DFT results

At the HSE level, Cu₂Ga₂Te₃S(1 1 -1) (C2, No. 5) (outermost layer CuGaTeS, subsurface GaTe, from the bulk band edges) shows an electron affinity (EA) of 3.89 eV. According to r²SCAN, Mg₂InTaO₆(11-20) (R3, No. 146) (outermost layer O, subsurface 2 O, from the bulk band edges) has an electron affinity (EA) of 2.80 eV. At the HSE level, the (001) surface of CoSn2O5 (Cmcm) (ending in CoO over O, from the bulk band edges) shows an electron affinity (EA) of 3.54 eV. At the r²SCAN level, the (100) surface of ErPS (Pnma) (ending in P over ErS, from the bulk band edges) (remark: 4f levels left out) shows an electron affinity (EA) of 4.13 eV.